Calculated properties

[LDA on r2SCAN+rVV10 geometries] a free film of θ (C2/m) Al2O3, with water at a chemical potential of -1.5 eV from a free molecule's energy at 0 K, from bulk and surface energies alone (remark: the same calculation in r2SCAN+rVV10 missed its lab check; rough under about 2 nm): thickness below which it is more stable than the α (corundum, R-3c) phase (at that phase's density) = 0.56 nm